Simulation summary

Calculations on Y10FeNiTe8 (space group #83) with r2SCAN (remark: doubtful: the cell and its end members may not have kept one structure) yield an energy of mixing ΔE_mix (reference states: Y5NiTe4 and Y5FeTe4, both in space group I4/m) of 1.595 meV atom⁻¹.